Computed values

We ran G0W0 with spin-orbit coupling on Sc3InS6 [R3, rhombohedral] and found that its calculated band gap is 2.7 eV.
We ran G0W0 with spin-orbit coupling on ordered CdTe0.8S0.2 [R3m, rhombohedral] and found that its calculated band gap is 1.1 eV.
When Rb12Li5AuAl6H36 [R-3, rhombohedral] (NSP calculation) is calculated with r²SCANh, the calculated band gap is 2.7 eV.
We ran r2SCAN meta-GGA on Th2Ge3 [Fmmm, orthorhombic] (NSP calculation) and found that its calculated band gap is 0.0 eV.
We ran HSE06 hybrid DFT on Sc2MoO6 [P4_2/mnm, tetragonal] and found that its calculated band gap is 3.2 eV.
We ran r2SCAN meta-GGA on Hf3NiGe3 [C2/m, monoclinic] and found that its calculated band gap is 0.0 eV.
We ran r²SCAN+rVV10 on ordered Mg0.2Hg0.8S [I-4m2, tetragonal] and found that its calculated band gap is 0.4 eV.
We ran GW (G0W0 from r²SCAN) on ordered Ga0.75Al0.25N [Pm, monoclinic] (start: r²SCAN) and found that its calculated band gap is 4.1 eV. Measurements on Ga0.75Al0.25N (alloy) find an optical gap of 4.2 eV (film, nanostructure, 10 K, approximate absorption edge, waveguide layer in GaN quantum dot heterostructure, photoluminescence excitation).
We ran HSE06 hybrid DFT on LiAgTiF6 [P-31c] and found that its calculated band gap is 4.2 eV.
We ran DD-r²SCANH with spin-orbit coupling on Mg4Te3S [Pmm2] and found that its calculated band gap is 3.3 eV.
When Sr2Sc2O5 [Cmce] is calculated with HSE06 hybrid DFT, the calculated band gap is 4.9 eV.
We ran HSE06 hybrid DFT on ZnNiGe2O6 [C2/c, monoclinic] and found that its calculated band gap is 3.8 eV.